Simulation summary

Ba2Pd6AlAs (space group R-3m, no. 166)
functional: r²SCAN
Drude plasma frequency: 0.66 eV
root-mean-square Fermi velocity: 2.04 ×10⁵ m/s
resistivity–mean free path product (ρλ): 299 ×10⁻¹⁶ Ω m²
lowest free-carrier plasma energy: 0.48 eV
largest intraband plasma frequency: 0.74 eV
ρ × λ (best axis): 249 ×10⁻¹⁶ Ω m²

Sc4Ga5Si2 (space group P2/m, no. 10)
functional: r²SCAN
Fermi-level density of states: 0.45 per eV per atom

Rb2KNiBr6 (space group P21/c)
functional: r²SCAN+U+rVV10
net spin moment: 0.10 μ_B/atom

VFeSi (space group Pnma, no. 62)
functional: r²SCAN
C11: 289 GPa
C12: 173 GPa
C13: 78.9 GPa
C22: 212 GPa
C23: 122 GPa
C33: 300 GPa

ScPd2Cu (space group Fm-3m, no. 225)
functional: r²SCAN
λ at the reflectance dip: 670 nm
reflectivity at the dip wavelength: 40 %

Ag2ScGaSe4 (space group I-4, no. 82)
functional: r²SCAN+rVV10
Ga quadrupolar coupling constant CQ (absolute value): 1.26 MHz
highest-frequency Ga NQR line: 0.630 MHz
EFG Vzz (Se): 16.6 ×10²¹ V/m²
EFG asymmetry parameter η at the Se site: 0.40

C10H13ClN2O4 (space group P21, no. 4)
functional: r²SCAN+rVV10
V/N: 9.6 A^3/atom

K2BaSiTe4 (space group I-42m, no. 121)
functional: r²SCAN+rVV10
V/N: 35.8 A^3/atom

Sr6GaN (space group C2/m, no. 12)
functional: r²SCAN+rVV10
resistivity–mean free path product along the worst axis: 61.9 ×10⁻¹⁶ Ω m²
charge-current spin polarization Pj: -9 %

Fe5Pt4 (space group I4/mmm, no. 139)
functional: r²SCAN
shear modulus of elasticity: 67.4 GPa
E: 182 GPa
negative ratio of transverse to axial strain: 0.35
density: 14.1 g/cm3
bulk modulus (K): 207 GPa
universal anisotropic index: 0.92

Cu2AsF6 (space group C2/c, no. 15)
functional: r²SCAN+U+rVV10
EFG Vzz (Cu): -9.08 ×10²¹ V/m²
EFG asymmetry parameter η at the Cu site: 0.03
Cu quadrupolar coupling constant CQ (absolute value): 48.3 MHz
highest-frequency Cu NQR line: 24.2 MHz
EFG Vzz (As): -25.6 ×10²¹ V/m²
EFG asymmetry parameter η at the As site: 0.14

C3H3N7O3 (space group P-1, no. 2)
functional: r²SCAN+rVV10
bulk modulus B: 16 GPa